First-principles data

GeC (germanium carbide) in R$\bar{3}$m (+2.4% equibiaxial strain in (0001)) was studied in MACE-MPA-0 (machine-learned potential), where its E(ε) − E(0) equals 17.15 meV atom⁻¹ and its average of the two in-plane principal stresses (tension taken as positive) equals 8.573 GPa. hexagonal diamond silicon (+3% equibiaxial strain in (0001)) was studied in PW91, where its E(ε) − E(0) equals 23.80 meV atom⁻¹ and its average of the two in-plane principal stresses (tension taken as positive) equals 5.770 GPa. Within PET-OMat-S+D3(BJ) (machine-learned potential), Ca$_2$PI in R$\bar{3}$m (-2.4% equibiaxial strain in (11$\bar{2}$0), other strain components zero) is found to have an E(ε) − E(0) of 9.649 meV atom⁻¹ and an average of the two in-plane principal stresses (tension taken as positive) of -2.409 GPa. antifluorite rubidium sulphide in Fm$\bar{3}$m (uniaxially strained by +2.25% along [001]) was studied in PW91, where its E(ε) − E(0) equals 1.835 meV atom⁻¹ and its axial stress under uniaxial loading (tensile positive) equals 0.663 GPa. GaAlP$_2$ in P3m1 (-1% equibiaxial strain in (0001)) was studied in PET-OMat-S+D3(BJ) (machine-learned potential), where its E(ε) − E(0) equals 2.469 meV atom⁻¹ and its average of the two in-plane principal stresses (tension taken as positive) equals -2.013 GPa. Within r2SCAN, rock-salt strontium selenide in Fm$\bar{3}$m (+3% equibiaxial strain in (001)) is found to have an E(ε) − E(0) of 16.93 meV atom⁻¹ and an average of the two in-plane principal stresses (tension taken as positive) of 2.830 GPa. zinc-blende boron phosphide (ε = +2% along [111], all other strain components zero) was studied in LDA, where its E(ε) − E(0) equals 5.831 meV atom⁻¹ and its axial stress under uniaxial loading (tensile positive) equals 8.211 GPa. delafossite CuAlO2 in R-3m (+1.5% uniaxial strain along [11-20]) was studied in PET-OMAD-S (machine-learned potential), where its E(ε) − E(0) equals 1.743 meV atom⁻¹ and its axial stress under uniaxial loading (tensile positive) equals 3.697 GPa. Within MACE-MPA-0 (machine-learned potential), wurtzite zinc(II) oxide in P6$_3$mc (+1% equibiaxial strain in (0001)) is found to have an E(ε) − E(0) of 1.618 meV atom⁻¹ and an average of the two in-plane principal stresses (tension taken as positive) of 2.064 GPa. B$_2$NP in Amm2 (ε = -4.5% along [100], all other strain components zero) was studied in LDA, where its E(ε) − E(0) equals 33.16 meV atom⁻¹ and its axial stress under uniaxial loading (tensile positive) equals -21.82 GPa. villiaumite (sodium fluoride) (+1% equibiaxial strain in (001)) was studied in PBEsol, where its E(ε) − E(0) equals 0.795 meV atom⁻¹ and its average of the two in-plane principal stresses (tension taken as positive) equals 1.067 GPa. Within PET-MAD-S 1.6 (machine-learned potential), CaF2 in Fm-3m (+1.5% uniaxial strain along [001]) is found to have an E(ε) − E(0) of 1.298 meV atom⁻¹ and an axial stress under uniaxial loading (tensile positive) of 2.086 GPa.